DFT results

reaction N2H4* → NH2NH* + H* on Ru(0001) precovered with 0.6 cymene per nm², 1.59 nm² cell, cymene: p-cymene by optB88-vdW//rev-vdW-DF2 (remark: the same calculation in rev-vdW-DF2 missed its lab check on clean surfaces' barriers) -> barrier height from the adsorbed reactant to the transition state 0.86 eV, transition-state energy relative to the separately adsorbed products 1.59 eV
CH2OH_ads → CHOH_ads + H_ads on silicon-terminated TiSi2(111) with the C54 structure by optB88-vdW//rev-vdW-DF2 (remark: the same calculation in rev-vdW-DF2 missed its lab check) -> barrier height from the adsorbed reactant to the transition state 0.93 eV
C6H6* → cyclo[CCHCHCHCHCH]* + H* on the Mo(321) surface by r²SCAN+rVV10//rev-vdW-DF2 (remark: the same calculation in rev-vdW-DF2 missed its lab check) -> barrier height from the adsorbed reactant to the transition state 0.90 eV, apparent activation barrier, referenced to the gas-phase reactant -1.92 eV
*NHN → *N2 + *H over Ir(111) by RPBE//rev-vdW-DF2 (remark: the saddle is mainly another motion than the bond's breaking) -> barrier height from the adsorbed reactant to the transition state 0.51 eV